Computed values

r²SCAN+rVV10 predicts that the reaction Ta-O + H2S → Ta-SH + H-O of one molecule with one Ta-O bond in Ta2O5 (amorphous) (for one 1.94 Å Ta–O bond selected for low product energy, attacked Ta coordinated by 6 O, leaving O by 2 Ta, Ta–O–Ta angle 133°) (remark: a learned potential made the glass; other bonds change too; the attacked bond doesn't fully break) has a zero-point correction to the reaction energy (from the free gas and the empty glass) of 0.17 eV. r²SCAN+rVV10 predicts that the reaction Si-O + HBr → Si-Br + H-O of one molecule with one Si-O bond in amorphous La2Si2O7 (at one 1.61 Å bond picked for a low transition state, with the attacked Si bonded to 4 O, and the leaving O to 1 Si and 2 La at angles of 97° and 113° to the bond) (remark: a learned potential made the glass; other bonds change too; the molecule splits at another bond first; the attacked bond doesn't fully break) has a zero-point correction to the reaction energy (from the free gas and the empty glass) of 0.16 eV. r²SCAN+rVV10 gives the reaction F* + H* → HF(g) (recombinative desorption) at two top atoms that face each other across a trough (Ge-F and Ge-H) on otherwise H-covered Ge(110) (1.36 nm² cell) a zero-point correction to the reaction energy (to the separated products) of -0.01 eV. r²SCAN+rVV10 gives the reaction Zr-O + HBr → Zr-Br + H-O of one molecule with one Zr-O bond in ZrO2 (amorphous) (for cleavage of one 1.94 Å bond selected for a low transition-state energy, where the attacked Zr has 6 O neighbors and the departing O has 2 Zr neighbors, with an Zr–O–Zr angle of 150°) (remark: a learned potential made the glass; other bonds change too; the molecule falls apart with no barrier; the attacked bond doesn't fully break) a zero-point correction to the reaction energy (from the free gas and the empty glass) of 0.18 eV. r²SCAN+rVV10 predicts that the reaction Br* + H* → HBr(g) (recombinative desorption) at neighbouring atoms of two dimers in one row (Ge-Br and Sn-H) on (001)-(2×1) surface of Ge, clean away from the reaction site (2.56 nm² surface cell) has a zero-point correction to the reaction energy (to the separated products) of -0.04 eV. r²SCAN+rVV10 gives the reaction Si-O + HBr → Si-Br + H-O of one molecule with one Si-O bond in HfSiO4 (amorphous) (at one 1.6 Å bond selected for low transition-state and product energies, attacked Si coordinated by 4 O, leaving O by 2 Si, Si–O–Si angle 130°) (remark: a learned potential made the glass; the attacked bond doesn't fully break) a zero-point correction to the reaction energy (from the free gas and the empty glass) of 0.16 eV. r²SCAN+rVV10 gives the etch step *GaBr2 + HBr(g) → *GaBr2-Br + H (on 1 O) (HBr splitting its H-Br bond; once the site has reacted with 2 HBr) on bare β-Ga2O3(010) (1.37 nm² cell) (remark: other bonds change too; the surface is metastable, as it has a lower form) a zero-point correction to the reaction energy (from the separated reactants to the product) of 0.15 eV. r²SCAN+rVV10 predicts that the reaction Si-N + CH3OH → Si-OCH3 + H-N of one molecule with one Si-N bond in amorphous Si2N2O (at one 1.69 Å bond picked as typical, with the attacked Si bonded to 1 O and 3 N, and the leaving N to 3 Si at angles of 90° and 156° to the bond) (remark: a learned potential made the glass; other bonds change too; the attacked bond doesn't fully break) has a zero-point correction to the reaction energy (from the free gas and the empty glass) of 0.17 eV. r²SCAN+rVV10 predicts that the etch step *PH2 + *PH → *P + PH3(g) (PH3 forming from PH2 and a neighbouring PH; once the site has reacted with 3 HF) on clean InP(110) surface (1.47 nm² surface cell) (remark: the initial surface may have a lower form; the reference surface relaxed to a lower form) has a zero-point correction to the reaction energy (to the separated products) of -0.09 eV. r²SCAN+rVV10 gives the etch step *NH + HI(g) → I (on 1 Ga) + *NH-H (HI splitting its H-I bond) on (OH + H)/GaN(10-10) (1 OH per top Ga site, 1 H per top N site) (0.99 nm² surface cell) a zero-point correction to the reaction energy (from the separated reactants to the product) of 0.16 eV. r²SCAN+rVV10 gives the reaction In-O + H2 → In-H + H-O of one molecule with one In-O bond in amorphous In2O3 (at one 2.11 Å bond picked for a low transition state, with the attacked In bonded to 5 O, and the leaving O to 4 In at angles of 105°, 109° and 121° to the bond) (remark: a learned potential made the glass; other bonds change too; reducing the cations instead may be far more favourable; the molecule falls apart with no barrier; the attacked bond doesn't fully break) a zero-point correction to the reaction energy (from the free gas and the empty glass) of 0.24 eV. r²SCAN+rVV10 predicts that the reaction Si-O + H2 → Si-H + H-O of one molecule with one Si-O bond in ZrSiO4 (amorphous) (one scissile bond (1.59 Å, chosen for a low TS), attacked Si center bound to 4 O, leaving-group O to 1 Si and 1 Zr at 126° to the scissile bond) (remark: a learned potential made the glass; other bonds change too; the attacked bond doesn't fully break) has a zero-point correction to the reaction energy (from the free gas and the empty glass) of 0.26 eV. r²SCAN+rVV10 gives the reaction N-H* + NiCp2 → N-Ni(C5H5)* + CpH (first ligand exchange) on β-Si3N4(0001) with 6.0 NH2 and 6.0 NH per nm² (1.50 nm² cell) (remark: a second program differs on some of this step's energies) a zero-point correction to the reaction energy (from the separated reactants to the separated products) of -0.06 eV. r²SCAN+rVV10 gives the reaction C(CH3)3* → H* + CH2C(CH3)2(g) (β-hydride elimination; the group's β H atom goes to a surface As atom that is two bonds from its site) at the two atoms of one dimer (As-C(CH3)3 and bare As) on otherwise clean GaAs(001)-c(4×4)β (dimer at the centre of its block, simulation cell of 1.28 nm²) (remark: other bonds change too) a zero-point correction to the reaction energy (to the separated products) of -0.18 eV. r²SCAN+rVV10 gives the ligand transfer O* + SO2Cl2 → O-SO2Cl* + Cl*, which hands Cl to a top Co atom (originally bonded to 5 O) on clean CoO(100) surface (1.42 nm² surface cell) (remark: includes a rearrangement of the surface) a zero-point correction to the reaction energy (from the separated reactants to the product) of 0.06 eV. r²SCAN+rVV10 predicts that the ligand transfer F* + SiCl3(CH3) → Cl* + SiFCl2(CH3), which hands Cl to a top Ga atom (originally bonded to 5 F) on GaF3(01-12) at its fivefold site (2.01 nm² cell) (remark: the ligand ends on another atom) has a zero-point correction to the reaction energy (from the separated reactants to the separated products) of 0.01 eV. r²SCAN+rVV10 predicts that the reaction SiH3* → SiH2* + H* (further dissociation; following SiH4 → SiH3* + H*; the grafted Si is bonded to one Pt of the surface) on bare Pt(111) (1.07 nm² cell) (remark: its electronic state is in doubt) has a zero-point correction to the reaction energy of -0.05 eV. r²SCAN+rVV10 predicts that the reaction CoCp2 → Co(C5H5)* + C5H5* (dissociative adsorption) on Mo(110) clean surface (1.12 nm² surface cell) has a zero-point correction to the reaction energy (from the separated reactants to the product) of -0.07 eV. r²SCAN+rVV10 predicts that the ligand transfer Cl* + Hdmae → dmae* + HCl (dmae = 2-dimethylaminoethoxide), which hands dmae to a top Cu atom (originally bonded to 3 Cl) on (110)-oriented CuCl surface (1.60 nm² surface cell) (remark: the product has a lower form; the whole slab distorted, so it may not be the real surface) has a zero-point correction to the reaction energy (from the separated reactants to the separated products) of -0.16 eV. r²SCAN+rVV10 predicts that the reaction Nb-O + HF → Nb-F + H-O of one molecule with one Nb-O bond in amorphous Nb2O5 (at one 3.99 Å bond picked for a low transition state, with the attacked Nb bonded to 6 O, and the leaving O to 2 Nb at angles of 55° and 167° to the bond) (remark: a learned potential made the glass; other bonds change too; the molecule falls apart with no barrier; the attacked bond doesn't fully break; counted from a lower form of the glass) has a zero-point correction to the reaction energy (from the free gas and the empty glass) of 0.09 eV. r²SCAN+rVV10 predicts that the etch step *Al + *NH2 + HBr(g) → *Al-Br + NH3(g) (HBr turning NH2 into NH3; once the site has reacted with 1 HBr) on AlN(10-10) surface passivated with one fluorine atom on every top-layer aluminum and one hydrogen atom on every top-layer nitrogen (0.93 nm² surface cell) (remark: includes the relief of any strain from the step before; the reference surface relaxed to a lower form) has a zero-point correction to the reaction energy (from the separated reactants to the separated products) of 0.02 eV. r²SCAN+rVV10 predicts that the etch step (*Si)2(*SiF)CF + F(g) → (*Si)(*SiF)CF2 + *Si• (F• breaking the C-Si back bond, from the C side; C in place of the reacting Si atom) on dimer-reconstructed Si(100)-(2×1) surface with each dimer atom capped by one F (1.18 nm² surface cell) has a zero-point correction to the reaction energy (from the separated reactants to the product) of 0.08 eV. r²SCAN+rVV10 gives the etch step *AsH2 + *AsH → *As + AsH3(g) (AsH3 forming from AsH2 and a neighbouring AsH; once the site has reacted with 3 HBr) on bare In0.5Ga0.5As(110) (1.46 nm² cell) (remark: the alloy is an ordered stand-in; the initial surface may have a lower form; the product's form varies between like surfaces) a zero-point correction to the reaction energy (to the separated products) of -0.05 eV. r²SCAN+rVV10 predicts that the reaction Ga-O + HBr → Ga-Br + H-O of one molecule with one Ga-O bond in InGaZnO4 (amorphous) (at one typical 1.84 Å bond of the attacked GaO4 unit, leaving O shared by 2 Ga and 1 Zn, its other bonds at 115° and 122° to this one) (remark: a learned potential made the glass; other bonds change too; the molecule splits at another bond first; the attacked bond doesn't fully break) has a zero-point correction to the reaction energy (from the free gas and the empty glass) of 0.12 eV. r²SCAN+rVV10 predicts that the etch step SF4(g) → F (on 3 Mo) + SF3 (near the surface, with no covalent bond to it) (SF4 breaking its S-F bond) on monolayer MoS2, with one top S in 16 missing (1.40 nm² cell) (remark: the path was followed in a higher electronic state) has a zero-point correction to the reaction energy (from the separated reactants to the product) of -0.06 eV. r²SCAN+rVV10 predicts that the reaction O-InMe2* + OH → O-InMe(OH)* + Me (ligand's substitution by a radical; following O-H* + InMe3 → O-InMe2* + CH4; the grafted In is bonded to one O and one OH of the surface) on α-cristobalite SiO2(101) with a single-silanol surface concentration of 4.9 × 10¹⁴ cm⁻² (1.63 nm² supercell) has a zero-point correction to the reaction energy (from the separated reactants to the separated products) of -0.04 eV.